TiAlN$_2$ (I4$_1$/amd), P in an interstitial position (P$_\text{i}$), secondary low-energy P kick-out site at N, 3 Al, 3 Ti and 2 N nearest neighbours, off-site N relaxation, 0.08 Å from the nearest ideal N site by PBEsol on rescaled r2SCAN geometries (remark: not checked against measurements; the small cell strains the interstitial, raising its energy) → E − E$_{min}$(r2SCAN), E$_{min}$ at the site with P next to 3 Al, 3 Ti, 2 N and host N displaced off the lattice sites, without ZPE 0.10 eV
Ta$_5$N$_6$ (P6$_3$/mcm), O in an interstitial position (O$_\text{i}$), additional low-energy O_i geometry, neighbours Ta ×4 and N ×6, nearest pristine-lattice Ta site at 1.79 Å by PBEsol on rescaled r2SCAN geometries (remark: not checked against measurements; the real crystal is probably full of vacancies, unlike this ideal one) → relative energy E$_{rel}$ with respect to the site most favoured by r2SCAN (O with 3 Ta and 4 N neighbours, no zero-point correction) 0.15 eV
Mo$_3$Si (Pm$\bar{3}$n), P in an interstitial position (P$_\text{i}$), another low-energy configuration, P with 5 Mo and 2 Si neighbors and 1.22 Å from the closest Mo site of the perfect crystal, host Mo pushed off-site by RPBE on rescaled r2SCAN geometries (remark: not checked against measurements) → relative energy above the r2SCAN lowest-energy site, where P has 1 Si and 3 Mo nearest neighbors and host Si atoms are relaxed off their lattice sites, no ZPE 0.08 eV
NiSi$_2$ (Fm$\bar{3}$m), H in an interstitial position (H$_\text{i}$), another low-energy configuration, H with 1 neighboring Ni, 1.57 Å from the closest Ni site of the perfect crystal by RPBE on rescaled r2SCAN geometries (remark: not checked against measurements) → relative energy E$_{rel}$ with respect to the site most favoured by r2SCAN (H with 8 Si and 6 Ni neighbours, no zero-point correction) 0.07 eV